First-principles data

According to RPBE on rescaled r2SCAN geometries, interstitial N in TiAl3 (I4/mmm) (under 1 bar each of NH3 and H2, if no compound forms) (remark: not checked against measurements; beyond the dilute limit, so only a formal value) has a log₁₀ solubility of N (N/host atomic ratio) at 100 °C of -0.8, a log₁₀ solubility of N (N/host atomic ratio) at 400 °C of 0.1 and a log₁₀ solubility of N (N/host atomic ratio) at 800 °C of 0.7.
According to PBEsol + Boltzmann transport with a constant mean free path, Ge2PbSr2 (Cmmm) (r2SCAN structure, axes a < c < b) (remark: not checked against measurements) has a [ρ(B) − ρ(0)]/ρ(0) (orbital, B ⊥ J, mean of three axes, Bλ = 100 T nm) of 2.2 %, a [ρ(B) − ρ(0)]/ρ(0) (orbital, B ⊥ J, mean of three axes, Bλ = 1000 T nm) of 51 %, a relative resistivity change from orbital motion in a longitudinal magnetic field, averaged over three axes at Bℓ = 100 T nm of 0.50 % and a relative resistivity change from orbital motion in a longitudinal magnetic field, averaged over three axes at Bℓ = 1000 T nm of 7.8 %.
At the HSE06 on r2SCAN geometries level, a Ga atom (bonded to 4 O; to 5 O without the defect; 2.68 Å from the defect) at an O vacancy holding one H (charge +1; as H on metal; the missing O was bonded to 3 Ga; nearest metals Ga at 1.7 Å, Ga at 2.7 Å, Zn at 3.2 Å, Ga at 3.3 Å and Zn at 3.5 Å) in amorphous In-Ga-Zn oxide (In:Ga:Zn = 1:2:1) (remark: such values missed their lab check; a learned potential made the glass) shows a ⁷¹Ga quadrupolar coupling constant C_Q of -15.2 MHz.
At the transition-state theory on rev-vdW-DF2//r2SCAN+rVV10 level, the reaction MoO2Br2 → MoO2Br2* (in which the surface's Si-N bond parts) at a full inhibitor layer of acetylacetone (enol) (bound by Hacac + NH2* → C5H7O2* + NH3; 3.4 per nm²), less one molecule per cell, on non-crystalline Si3N4 with 4.3 surface NH2 and 4.3 surface NH per square nanometer (1.16 nm² cell, gas at 10 Pa) (remark: not checked against measurements; an unconfirmed saddle; its edge-sharing tetrahedra may be unusually reactive; one patch of a glass that a learned potential made; the slab has a lower form; with estimated vibrations) shows a log10 of net reaction events per site per second at 250 °C, disregarding competing reactions of -11.7, a log10 of net reaction events per site per second at 400 °C, disregarding competing reactions of -9.2 and a log10 of net reaction events per site per second at 550 °C, disregarding competing reactions of -8.6.
At the BEEF-vdW on rev-vdW-DF2 geometries level, an ordered monolayer of the thiol C6HF5S (R-SH → RS* + ½ H2, R = pentafluorophenyl) on pristine (111) facet of Au (2.75 molecules per nm², 1 per cell) (remark: this kind of calculation missed its lab check; without the metal adatoms that real thiolates bind; such changes were mostly too negative; without the herringbone reconstruction) shows a work-function modification Δϕ due to the coating of 0.30 eV.
According to transition-state theory on optB88-vdW//r2SCAN+rVV10, the reaction RuO4 → RuO3* + O* at a full inhibitor layer of bis(dimethylamino)dimethylsilane (bound by SiMe2(NMe2)2 → SiC6H17N2* + ½ H2; 1.9 per nm²) on bare Ru(0001) (1.57 nm² cell, gas at 10 Pa) (remark: not checked against measurements; from a constrained structure, not a true saddle; the inhibitors move aside, over an unknown barrier; with estimated vibrations) has a log10 of the reaction probability per impingement at T = 250 °C of 0.0.
At the PBE0-D3(BJ)//ωB97X-D3(BJ) level, the gas-phase silylation Mo(CH2CHCH2)Cp(CO)2 + SiH4 → Mo(CH2CHCH2)(SiH3)(CO)2 + CpH (remark: not checked against measurements; the saddle lies below the separated products) shows an enthalpy barrier at 298 K with respect to the free reactants on the singlet potential energy surface of 217.7 kJ mol⁻¹.
According to r2SCAN with semicore states, an O atom (bonded to 3 In at 2.07 to 2.08 Å) in amorphous InGaZnO4 of low density (4.75 g/cm³) (defect-free, quenched sample 5) (remark: such values missed their lab check; a learned potential made the glass) has a NQCC C_Q for ¹⁷O of 3.61 MHz.
At the RPBE//r2SCAN+rVV10 level, the reaction HCl(g) → HCl(surface, split or whole) on initially bare m-ZrO2(-111) after adsorption of 3.0 HCl/nm² (1.33 nm² cell) (remark: not checked against measurements) shows a mean ΔE_rxn from zero up to this coverage of -1.00 eV and a mean reaction energy between 1.5 nm⁻² and this coverage of -0.83 eV.
At the HSE06 hybrid DFT level, Hf0.5Zr0.5O2 (polar orthorhombic Pca2₁) doped with In on 12.5% of the cation sublattice and charge-balanced by vacancies on 3.12% of O sites (stress-free, one quasi-random Hf14Zr14In4O62 cell) (remark: not checked against measurements) shows an arithmetic mean of the Voigt and Reuss bulk moduli of 188 GPa and a Hill shear modulus, GH of 85 GPa.
At the rev-vdW-DF2 level, the band of the Si-O stretch of O bonded to two Si (mixed with the O-Si stretch of SiH3 bonded to O; one mode per cell) at the reacting site after the step O-H* + SiH3(NiPr2) → O-SiH3* + HNiPr2 on (101)-oriented alpha-cristobalite SiO2 with 4.9 Q3 Si-OH surface sites per nm² (1.6 nm² cell) (remark: the product may have lower forms) shows a bond length averaged over the stretching bonds of 1.623 Å.
At the HSE06 (partly with r2SCAN force constants) + T-matrix and Boltzmann transport level, a Zn interstitial defect in zincblende BN (charge +2, no free-carrier scattering, 1e20 defects/cm³) (remark: the same calculation in r2SCAN missed its lab check on dopants that give free carriers; the defect's scattering is probably a little low; from a small supercell, whose images affect the defect strongly) shows a lattice contribution to thermal conductivity at room temperature including boundary scattering with Lb = 20 nm of 50.1 W m-1 K-1, a lattice contribution to thermal conductivity at room temperature including boundary scattering with Lb = 100 nm of 106 W m-1 K-1 and a lattice contribution to thermal conductivity at room temperature including boundary scattering with Lb = 1000 nm of 167 W m-1 K-1.
At the RPBE on r2SCAN geometries level, zinc on a molybdenum site at a coherent twin boundary (CTB) on (112) in Mo (Im-3m) (remark: not checked against measurements) shows a ΔE_seg (site adjacent to the fault plane, nearest position, negative = segregation favored) of 0.012 eV and a segregation energy at the lowest-energy site near the fault (negative = bound) of -0.164 eV.
According to RPBE on r2SCAN geometries, a Ti interstitial defect in NTa2 (P-31m) (remark: not checked against measurements; a lower, disordered structure isn't counted) has a dissolution energy of Ti, referenced to bulk Ti of 6.75 eV.
At the HSE06-D3(BJ)//r2SCAN+rVV10 with a ωB97M-V cluster correction level, the reaction SiH2Cl2(g) → SiHCl2* + H* (dissociative adsorption) at the two atoms of one dimer (bare Si and bare Si) on otherwise chlorine-terminated Si(001) 2x1 surface (2.36 nm² cell) (remark: r2SCAN+rVV10 missed its lab check on barriers) shows an Ea from the adsorbed state of 0.57 eV, an ETS − E(separated reactants) of -0.23 eV, a reverse activation energy of 2.13 eV and an effective energy barrier (largest climb from any state to any later state on the path) of 0.57 eV.
At the ωB97M-V//ωB97X-D3(BJ) level, the gas-phase ion-pair formation e⁻ + TiCp(NH2) → TiCp⁺ + NH2⁻ + e⁻ (remark: not checked against measurements) shows a thermochemical threshold at 0 K of 9.02 eV.
According to DFT (PBEsol), a P dopant on a Ni site in NiSi (Pnma) (remark: not checked against measurements) has a ΔEf relative to the most stable P site (Ni-rich limit set by E_f = 0 for a native defect) of 4.14 eV, a ΔEf relative to the most stable P site (Si-rich limit set by E_f = 0 for a native defect) of 0.01 eV and a defect formation energy relative to the lowest-energy P site, with chemical potentials halfway between their extremes of 2.08 eV.
According to HSE06 (partly with r2SCAN force constants) + T-matrix, a H interstitial defect in zincblende BP (charge -1) (remark: not checked against measurements; from a small supercell, whose images affect the defect strongly) has a ν_res for phonon scattering of 6.4 THz.
At the r2SCAN+rVV10 level, the reaction O-H* + Si(nPr)(OMe)3 → O-Si(nPr)(OMe)2* + MeOH (first ligand exchange) on hydroxylated monoclinic HfO2(-111) with 2.3×10¹⁴ cm⁻² terminal and 2.3×10¹⁴ cm⁻² bridging OH groups (1.31 nm² cell) shows a ZPE(TS) − ZPE(adsorbed state) of -0.12 eV, a ΔE_ZPE of the TS with respect to the separated reactants of -0.07 eV, a zero-point energy correction to the adsorption energy before reaction of 0.06 eV and a ΔE_ZPE of the overall reaction, from separated reactants to separated products of -0.01 eV.
At the ωB97M-V//ωB97X-D3(BJ) level, the gas-phase fragmentation [ZrCl2(OH)2]⁺ → [ZrCl2(OH)]⁺ + OH (remark: not checked against measurements) shows a ΔE_diss(0 K) of 2.26 eV.
At the r2SCAN meta-GGA level, a Ga atom (bonded to 4 O; 3.63 Å from the defect) at an O vacancy (charge +2; the missing O was bonded to 3 In; nearest metals In at 2.2 Å, In at 2.9 Å, In at 3.0 Å, Zn at 3.1 Å and Ga at 3.6 Å) in amorphous 2:1:2 indium-gallium-zinc oxide (remark: not checked against measurements; a learned potential made the glass; without the cell's charged background, about 0.2 eV higher per unit of positive charge; with the core hole its sign may differ) shows a Ga 1s binding energy shift without final-state effects, relative to the Ga average in the defect-free film of 0.23 eV and an initial-state Ga 1s core-level binding energy shift relative to the same atom in the defect-free structure of 0.12 eV.
At the ωB97M-V//ωB97X-D3(BJ) level, the gas-phase dissociative ionization e⁻ + AlCl2(SMe) → AlCl2⁺ + SMe + 2 e⁻ (remark: not checked against measurements) shows a thermochemical threshold at 0 K of 11.56 eV.
According to r2SCAN meta-GGA, H_i in a-Ga2O3 (charge -1, with H bonded to Ga at 1.64 Å, Ga at 2.02 Å, and 2.30 Å from the nearest O) (remark: a learned potential made the glass; this method's wavenumbers just missed their lab check) has a frequency of the highest harmonic H mode of 1666 cm^-1 and a Bader atomic charge of H of -0.48 e.
At the LAK on r2SCAN geometries level, a Ga atom (bonded to 4 O; 3.72 Å from the defect) at interstitial H (charge -1; as H on metal; nearest metals Zn at 1.7 Å, Zn at 1.7 Å, Ga at 2.8 Å, Ga at 3.0 Å and Ga at 3.4 Å) in amorphous 1:3:2 indium-gallium-zinc oxide (remark: such values missed their lab check; a learned potential made the glass; usually not the lowest form at this charge) shows a ⁷¹Ga quadrupolar coupling constant C_Q of -6.8 MHz.